Computed values

The (100) surface of ZrO2 (P42/nmc) (3.6 Å film) was studied in CHGNet 0.3.0 (machine-learned potential), where its γ_surf equals 0.7 J/m^2. Experiment gives ZrO2 (tetragonal, P42/nmc) a mean surface energy of 0.9 J/m² (nanostructure, surface enthalpy, nanocrystalline samples, area from XRD crystallite size, oxide melt solution calorimetry).

Within DFT-LDA, Ga2Zr (010) (Cmmm) (t_film = 19.5 Å) (remark: doubtful: it includes the strain energy of another functional's geometry) is found to have a γ_surf of 1.5 J/m^2.

The (11-20) surface of CdPbSeTe (P3m1) (4.6 Å film) was studied in LAK (remark: doubtful: it includes the strain energy of another functional's geometry), where its γ_surf equals 0.2 J/m^2.

ordered In0.5Ga0.5Te (11-20) (R-3m) (t_film = 6.3 Å) was studied in DFT-LDA, where its γ_surf equals 0.5 J/m^2.

Au3Sc (0001) (P63/mmc) (t_film = 4.8 Å) was studied in r2SCAN meta-GGA (remark: doubtful: it includes the strain energy of another functional's geometry), where its γ_surf equals 1.1 J/m^2.

Within PET-OMAD-S (machine-learned potential), the (100) surface of Pb5Se3Te2 (C2/m) (6.4 Å film) is found to have a γ_surf of 0.5 J/m^2.

The (110) surface of B2 FeCo (Pm-3m) (12.1 Å film) was studied in DFT (PBE), where its γ_surf equals 2.3 J/m^2.

Within r2SCAN meta-GGA, the (11-20) surface of GeSb2Se4 (R-3m) (5.7 Å film) (remark: doubtful: it includes the strain energy of another functional's geometry) is found to have a γ_surf of 0.0 J/m^2.

CuPt-ordered Ga0.5Al0.5As (11-20) (t_film = 8.1 Å) was studied in r2SCAN meta-GGA (remark: doubtful: it includes the strain energy of another functional's geometry), where its γ_surf equals 0.8 J/m^2.

SnZnO3 (001) (C2/m) (t_film = 11.6 Å) was studied in DFT-LDA, where its γ_surf equals 0.9 J/m^2.

Within DFT (PBEsol), pyrite-type PdSe2 (001) (t_film = 9.3 Å) is found to have a γ_surf of 0.4 J/m^2.

SnHfO4 (001) (P2/c) (t_film = 10.6 Å) was studied in MACE-MPA-0 (machine-learned potential), where its γ_surf equals 1.2 J/m^2.

Within DFT (PBEsol), ordered TaAs0.5P0.5 (11-20) (P-6m2) (t_film = 6.6 Å) is found to have a γ_surf of 2.5 J/m^2.

ordered Mg0.25Zn0.75O (11-20) (R-3m) (t_film = 4.6 Å) was studied in PET-OMAD-S (machine-learned potential), where its γ_surf equals 1.8 J/m^2.

Within DFT (PBEsol), wurtzite CdTe (10-10) (t_film = 15.9 Å) is found to have a γ_surf of 0.2 J/m^2.

Within revPBE+D3(BJ), Ga2BAs3 (100) (Imm2) (t_film = 5.7 Å) (remark: doubtful: it includes the strain energy of another functional's geometry) is found to have a γ_surf of 1.0 J/m^2.

Within DFT (PBEsol), the (100) surface of KCu3S2 (C2/m) (13.2 Å film) is found to have a γ_surf of 0.5 J/m^2.

Within PET-OMAD-S (machine-learned potential), ZnMg2 (101) (I4/mmm) (t_film = 6.2 Å) is found to have a γ_surf of 0.9 J/m^2.

The (010) surface of WMoSi4 (Cmmm) (3.9 Å film) was studied in DFT (PBEsol), where its γ_surf equals 2.6 J/m^2.

Within DFT-LDA, the (0001) surface of Y2O3 (R-3c) (7.5 Å film) (remark: doubtful: it includes the strain energy of another functional's geometry) is found to have a γ_surf of 1.7 J/m^2. Experiment gives Y2O3 (cubic, Ia-3) a mean surface energy of 1.66 J/m² (surface enthalpy).

Within vdW-DF2, NbLaO4 (001) (I41/a) (t_film = 11.5 Å) is found to have a γ_surf of 0.9 J/m^2.

Within SevenNet-l3i5 (machine-learned potential), Fe2YSi2 (100) (I4/mmm) (t_film = 3.9 Å) is found to have a γ_surf of 1.9 J/m^2.

Within DFT (PBEsol), the (100) surface of TaNbN2 (Imm2) (4.4 Å film) is found to have a γ_surf of 3.4 J/m^2.

Within PBEsol+D3, the (11-20) surface of InAlN2 (R3m) (8.3 Å film) (remark: doubtful: it includes the strain energy of another functional's geometry) is found to have a γ_surf of 1.8 J/m^2.